First-principles data

Compound; System; Theory; Remark; Result
amorphous InGaZnO4 of low density (5.24 g/cm³); "Ga atom (bonded to 4 O; 3.10 Å from the defect) at interstitial H (charge -1; as a hydroxyl; nearest metals Ga at 2.4 Å, Zn at 2.5 Å, Ga at 3.1 Å, Ga at 3.6 Å and Zn at 3.6 Å)"; r²SCAN; "not checked against measurements; a learned potential made the glass; it may ionize in a larger cell; metals trap two of the electrons, and in HSE06 such forms are almost never as stable as charge +1; includes a lasting rearrangement of the glass; without the cell's charged background, about 0.2 eV higher per unit of positive charge; with the core hole its sign may differ"; "ΔEB(Ga 1s, initial state) with respect to the pristine-film Ga average -0.10 eV; initial-state Ga 1s core-level shift (CLS) from the same atom's binding energy in the pristine structure -0.08 eV"
α-cristobalite SiO2(101) with 4.9 Si-H per nm²; etch step (*O)3SiH + HF(g) + HF(g) → (*O)2SiHF + *OH + HF(g) (HF breaking the Si-O back bond, with a second HF as the proton's relay), simulation cell of 1.63 nm²; r2SCAN+rVV10; -; lower bound on the imaginary frequency of the transition state 398 cm-1